DFT results

With r2SCAN+rVV10, we obtain for TlBiO2 [C2/c] a theoretical direct gap Eg^dir of 2.25 eV.
Calculations on Rb2TeI6 [I4/m] with DFT-HSE06 yield a theoretical direct gap Eg^dir of 2.32 eV.
With HSEsol, we obtain for CsCdSb [P63/mmc] a theoretical direct gap Eg^dir of 0.73 eV, a density of 5.18 g/cm³ and an E_hull (compound itself excluded from the hull) of 17 meV per atom.
With DFT-PBE, we obtain for MnPCl8 [I-4] a theoretical direct gap Eg^dir of 1.01 eV.